Simulation summary

According to DFT-r2SCAN, a V_O–N pair near the orthorhombic HfO<sub>2</sub>(100)/amorphous SiO<sub>2</sub> heterointerface (in orthorhombic HfO<sub>2</sub>, 0.7 Å from interface 1) (remark: one site in one model; a lower state of another sort isn't counted; not checked against measurements) has an energy gain on capture of a free N atom (positive if bound) without change of the charge state +2 of 2.03 eV and a binding energy (positive if bound) relative to a free N atom (Fermi level at mid-gap of orthorhombic HfO2) of 3.73 eV.
According to DFT-HSE06, an O vacancy with added N near the interface of amorphous Al<sub>2</sub>O<sub>3</sub> on ZnO(11-20) (at a depth of 0.5 Å in amorphous Al<sub>2</sub>O<sub>3</sub> from interface 1) (remark: one site in one model; a lower structure may be missing; includes a wider rearrangement of the stack; not checked against measurements) has an energy gain on capture of a free N atom (positive if bound) without change of the charge state +2 of 1.56 eV and a nitrogen binding energy referenced to the isolated atom (Fermi energy at the center of the ZnO bandgap, positive if favorable) of 1.93 eV.
According to HISS, an O vacancy with added N near the interface of SiO2 on Si(001) (model 3) (0.4 Å into the amorphous SiO2 from interface 1) (remark: one site in one model; the defect moves or rebonds away from this site; not checked against measurements) has an energy gain on capture of a free N atom (positive if bound) without change of the charge state +1 of 9.58 eV, a binding energy relative to an isolated N atom with the Fermi level at the Si valence band maximum (positive = bound) of 7.23 eV and an energy required to remove N as a free atom with E<sub>F</sub> at the center of the Si bandgap of 6.52 eV.
At the r2SCAN+rVV10 level, an O vacancy with added N near the interface of amorphous Al<sub>2</sub>O<sub>3</sub> on SnO(001) (at a depth of 1.1 Å in amorphous Al<sub>2</sub>O<sub>3</sub> from interface 1) (remark: one site in one model; not checked against measurements) shows a N binding energy E<sub>b</sub> (free-atom reference, E<sub>F</sub> at the SnO VBM, positive = bound) of 6.56 eV, a nitrogen binding energy referenced to the isolated atom (Fermi energy at the center of the SnO bandgap, positive if favorable) of 6.56 eV and an E<sub>b</sub> vs. free N atom (E<sub>F</sub> = E<sub>c</sub> of SnO, > 0 if bound) of 6.56 eV.
According to HISS, V_O with added N near the a-ZrO<sub>2</sub>/a-SiO<sub>2</sub> interface (at a depth of 0.3 Å in amorphous ZrO<sub>2</sub> from interface 1) (remark: one site in one model; a lower structure may be missing; not checked against measurements) has an energy required to remove the N atom to a free atom, with the Fermi level at midgap of amorphous ZrO<sub>2</sub> of 3.66 eV.